At the AM05 level, RbTaP2O8 in C2/m shows an average electron effective mass of 1.07 m_0. At the PBEsol level, Tl2SeCl4Br2 in I4/mmm shows an average electron effective mass of 0.43 m_0.